Task: estimate the LDA result for Sc2S2Te (space group Immm, no. 71) (biaxially strained by +4.5% in the (100) plane, cell otherwise fixed).
Answer: energy relative to the unstrained cell 38.72 meV/atom and mean in-plane stress, positive in tension 5.413 GPa

Task: estimate the GGA-PBEsol result for Mg2CdHgS2Se2 (space group Pmm2, no. 25) (under biaxial strain of +1.5% in the (010) plane).
Answer: energy relative to the unstrained cell 2.895 meV/atom and mean in-plane stress, positive in tension 1.221 GPa

Q: What does r²SCAN give for SnB2TiO6 (space group R-3) (+1.6% biaxial strain in the (11-20) plane)?
A: The energy relative to the unstrained cell is 3.961 meV/atom and the mean in-plane stress, positive in tension is 3.482 GPa.

Q: What does MS0 give for monoclinic indium tantalate (+2.25% shear deformation between [100] and [010])?
A: The energy relative to the unstrained cell is 1.297 meV/atom and the shear stress is 1.544 GPa.

Task: estimate the PBEsol+D3 result for BiSeO (space group I4/mmm, no. 139) ([001] axis strained by +2%, remaining dimensions unchanged).
Answer: energy relative to the unstrained cell 3.071 meV/atom and uniaxial stress, positive in tension 2.378 GPa

Q: What does r2SCAN+D3(BJ) give for CsK2RbAu2P2 (space group Pm) (+1% biaxial strain in the (001) plane)?
A: The energy relative to the unstrained cell is 0.448 meV/atom and the mean in-plane stress, positive in tension is 0.236 GPa.

Q: What does optPBE-vdW give for Rb2BiSbO4 (space group C2, no. 5) (under uniaxial strain of -1.5% in the [100] direction)?
A: The energy relative to the unstrained cell is 0.592 meV/atom and the uniaxial stress, positive in tension is -0.534 GPa.

Task: estimate the vdW-DF3-opt2 result for AgAu2TeSe3I (space group Cm, no. 8) (under uniaxial strain of +3% in the [001] direction) (remark: doubtful: it relaxed to a cell whose proportions differ from the given one's by over 8%).
Answer: energy relative to the unstrained cell 0.046 meV/atom and uniaxial stress, positive in tension 0.087 GPa

Q: What does rVV10 give for bcc sodium (under biaxial strain of -1.5% in the (111) plane) (remark: doubtful: the k-mesh, or the interpolation on it, may be too coarse)?
A: The energy relative to the unstrained cell is 1.132 meV/atom.

Q: What does r2SCAN+D4 give for CuAgB2S4 (space group I-4, no. 82) (under biaxial strain of +1.2% in the (100) plane)?
A: The energy relative to the unstrained cell is 1.990 meV/atom and the mean in-plane stress, positive in tension is 1.763 GPa.

Q: What does r²SCAN give for In4Sb3Bi (space group P-43m, no. 215) (under biaxial strain of +1.5% in the (001) plane)?
A: The energy relative to the unstrained cell is 2.511 meV/atom and the mean in-plane stress, positive in tension is 0.783 GPa.

Q: What does GGA-PBEsol give for PNO (space group Cc, no. 9) (under biaxial strain of +1.5% in the (001) plane)?
A: The energy relative to the unstrained cell is 0.942 meV/atom and the mean in-plane stress, positive in tension is 1.085 GPa.

Task: estimate the mBEEF result for tetragonal PbTiO3 (space group P4mm) (-2% uniaxial strain along [100]).
Answer: energy relative to the unstrained cell 2.534 meV/atom and uniaxial stress, positive in tension -2.719 GPa

Q: What does LDA give for GaAl3P2Sb2 (space group R3m, no. 160) (+2.4% shear deformation between [11-20] and [1-100])?
A: The energy relative to the unstrained cell is 1.327 meV/atom and the shear stress is 0.811 GPa.

Q: What does PET-MAD-S 1.6 (machine-learned potential) give for InAlPAs (space group P3m1) (+1.5% shear strain between [1-100] and [0001])?
A: The energy relative to the unstrained cell is 0.400 meV/atom and the shear stress is 0.389 GPa.

Task: estimate the GGA-PBEsol result for KSr2O6I (space group R-3) (+0.75% biaxial strain in the (11-20) plane).
Answer: energy relative to the unstrained cell 0.527 meV/atom and mean in-plane stress, positive in tension 0.728 GPa

Task: estimate the r2SCAN+SOC result for BaSr2CaTe4 (space group P2/m) (+0.5% biaxial strain in the (100) plane).
Answer: energy relative to the unstrained cell 0.343 meV/atom and mean in-plane stress, positive in tension 0.287 GPa

Task: estimate the r²SCAN result for CsKAgSb (space group P21/m) (-1.2% biaxial strain in the (001) plane).
Answer: energy relative to the unstrained cell 0.569 meV/atom and mean in-plane stress, positive in tension -0.203 GPa

Q: What does SevenNet-l3i5 (machine-learned potential) give for AgCuCdSiTe4 (space group I-4) (+2% biaxial strain in the (110) plane, other dimensions held)?
A: The energy relative to the unstrained cell is 6.547 meV/atom and the mean in-plane stress, positive in tension is 1.658 GPa.

Task: estimate the r2SCAN+D3(BJ)-ATM result for Sn3GeO8 (space group P-4m2) (+2% biaxial strain in the (110) plane).
Answer: energy relative to the unstrained cell 6.542 meV/atom and mean in-plane stress, positive in tension 4.081 GPa

Q: What does GGA-PBEsol give for CsTiO6Cl (space group P312) (+2.4% biaxial strain in the (0001) plane, other dimensions held)?
A: The energy relative to the unstrained cell is 13.24 meV/atom and the mean in-plane stress, positive in tension is 5.553 GPa.

Q: What does MS-B86bl give for CsRb2Ir3S6 (space group Cm, no. 8) (under biaxial strain of +2% in the (001) plane)?
A: The energy relative to the unstrained cell is 9.681 meV/atom and the mean in-plane stress, positive in tension is 3.514 GPa.

Task: estimate the r2SCAN+D3(BJ)-ATM result for ZnS (space group P63mc) (-0.5% uniaxial strain along [1-100]).
Answer: energy relative to the unstrained cell 0.153 meV/atom and uniaxial stress, positive in tension -0.511 GPa

Task: estimate the HISS+SOC result for Pb2SeTe (space group R-3m, no. 166) (under biaxial strain of +3% in the (0001) plane).
Answer: energy relative to the unstrained cell 12.03 meV/atom and mean in-plane stress, positive in tension 1.922 GPa

Q: What does r²SCAN give for SrNbNO2 (space group I4cm, no. 108) (under uniaxial strain of +1% in the [110] direction)?
A: The energy relative to the unstrained cell is 1.024 meV/atom and the uniaxial stress, positive in tension is 2.429 GPa.

Q: What does r²SCAN give for magnesium carbonate (space group P321, no. 150) ([0001] axis strained by +2%, remaining dimensions unchanged)?
A: The energy relative to the unstrained cell is 1.654 meV/atom and the uniaxial stress, positive in tension is 3.361 GPa.

Q: What does LDA give for PbSnSSe (space group R3m) (+2.4% biaxial strain in the (0001) plane)?
A: The energy relative to the unstrained cell is 7.604 meV/atom and the mean in-plane stress, positive in tension is 2.006 GPa.

Task: estimate the Stillinger-Weber (force field) result for tiemannite (mercury selenide) (under biaxial strain of -1% in the (110) plane).
Answer: energy relative to the unstrained cell 1.426 meV/atom and mean in-plane stress, positive in tension -0.814 GPa

Task: estimate the r²SCAN result for LaScTa2O8 (space group C2) (-1% biaxial strain in the (100) plane).
Answer: energy relative to the unstrained cell 2.373 meV/atom and mean in-plane stress, positive in tension -3.130 GPa

Task: estimate the Stillinger-Weber (force field) result for HgZn3STe3 (space group P3m1) (+2.4% biaxial strain in the (10-10) plane).
Answer: energy relative to the unstrained cell 8.303 meV/atom and mean in-plane stress, positive in tension 2.001 GPa

Task: estimate the GGA-PBEsol result for SrAlInSnO6 (space group R3) (-1% biaxial strain in the (11-20) plane).
Answer: energy relative to the unstrained cell 1.851 meV/atom and mean in-plane stress, positive in tension -2.095 GPa

Q: What does CHGNet 0.3.0 (machine-learned potential) give for yttrium niobate (space group P2/c, no. 13) (under uniaxial strain of -1.2% in the [100] direction)?
A: The energy relative to the unstrained cell is 1.090 meV/atom and the uniaxial stress, positive in tension is -2.263 GPa.